DFT results

[vdW-DF-cx] FrRbNaSb (P-3m1): calculated lowest direct bandgap = 0.301 eV
[r²SCANh] Cd2SSe (P3m1): calculated lowest direct bandgap = 1.760 eV
[DFT (r2SCAN)] zinc nitride (Zn3N2) (R-3c): calculated lowest direct bandgap = 0.270 eV; vs measured: Zn3N2 (anti-bixbyite, Ia-3): optical gap = 1.49 eV (direct; sputtered polycrystalline film with about 5 at.% oxygen, Tauc plot)
[HISS] C34H44 (P-1), P = 3 GPa: calculated lowest direct bandgap = 2.072 eV
[TASK] As4Te3S3 (Cm): calculated lowest direct bandgap = 1.271 eV
[GAM] C7H6ClNO4S (P-1), ε_[001] = -1%, uniaxial (remark: doubtful: the cell may not be fully relaxed): calculated lowest direct bandgap = 2.601 eV
[evGW@r²SCAN] 4H-zinc sulfide (P6_3mc), under biaxial strain of +0.5% in the (11-20) plane: calculated lowest direct bandgap = 3.931 eV, median optical excitation energy = 8.148 eV; vs measured: unstrained ZnS (4H, P63mc): band gap = 3.85 eV
[MGGAC] LiAgAlGaS4 (I-4): calculated lowest direct bandgap = 3.570 eV